First-principles data

[DFT-r2SCAN] Ga3SbN2As2 (#6), on the lattice of Ga3AlN2As2: near-Fermi-level density of states (DOS, window half-width ≈ 0.2 eV) = 0.226 states/eV per atom
[DFT (LDA)] 6R-tantalum diselenide, +0.5% biaxial strain in the (0001) plane: near-Fermi-level density of states (DOS, window half-width ≈ 0.2 eV) = 0.646 states/eV per atom
[rev-vdW-DF2+SOC] MnFeGe (#59), at 6 GPa: near-Fermi-level density of states (DOS, window half-width ≈ 0.2 eV) = 0.622 states/eV per atom, maximum spin magnetic moment on a single atom = 2.730 μB, maximum absolute local orbital moment = 0.061 μB
[N12-SX] MnAu2Ga (#225): near-Fermi-level density of states (DOS, window half-width ≈ 0.2 eV) = 0.308 states/eV per atom, electron spin polarization in an energy window around EF = -21.55 %, maximum spin magnetic moment on a single atom = 4.065 μB
[optB86b-vdW] TaNb4 (#12): near-Fermi-level density of states (DOS, window half-width ≈ 0.2 eV) = 1.499 states/eV per atom
[DFT-r2SCAN] Pd2Ge (#194), on the lattice of Pd2Sn: near-Fermi-level density of states (DOS, window half-width ≈ 0.2 eV) = 0.576 states/eV per atom
[DFT-PBEsol] Hf3Mn2Ag (#123): near-Fermi-level density of states (DOS, window half-width ≈ 0.2 eV) = 0.808 states/eV per atom
[DFT-PBEsol] TiInF6 (#166) (remark: doubtful): near-Fermi-level density of states (DOS, window half-width ≈ 0.2 eV) = 0.316 states/eV per atom, maximum spin magnetic moment on a single atom = 0.216 μB
[DFT-HSE06] ε-iron: near-Fermi-level density of states (DOS, window half-width ≈ 0.2 eV) = 0.814 states/eV per atom, Fermi velocity averaged over the Fermi surface = 5.186 10⁵ m/s
[DFT-PBEsol] Ba2ZnAl (#44) (remark: doubtful): near-Fermi-level density of states (DOS, window half-width ≈ 0.2 eV) = 0.746 states/eV per atom
[SCAN] Hf2TiW3C2 (#156), +2.25% biaxial strain in the (0001) plane, other dimensions held: near-Fermi-level density of states (DOS, window half-width ≈ 0.2 eV) = 0.940 states/eV per atom
[DFT-PBEsol] WMoCo3Al3 (#25) (remark: doubtful: it relaxed to a cell whose proportions differ from the given one's by over 8%): near-Fermi-level density of states (DOS, window half-width ≈ 0.2 eV) = 0.948 states/eV per atom, electron spin polarization in an energy window around EF = -10.30 %, maximum spin magnetic moment on a single atom = 0.616 μB